crystal; case; method; remark; mean initial-state O 1s core-level shift (CLS) in binding energy vs. the same atoms without the defect [eV]
amorphous oxide with a metal composition of In:Ga:Zn = 2:3:1; "12 O atoms (those within 4 Å of the defect) at an O vacancy holding one H (charge +1; as H on metal; the missing O was bonded to 2 Ga and 1 Zn; nearest metals Ga at 1.7 Å, Zn at 2.2 Å, Ga at 2.2 Å, Zn at 2.8 Å and Ga at 3.2 Å)"; DFT (r2SCAN); "not checked against measurements; a learned potential made the glass; includes a lasting rearrangement of the glass; without the cell's charged background, about 0.2 eV higher per unit of positive charge"; 0.31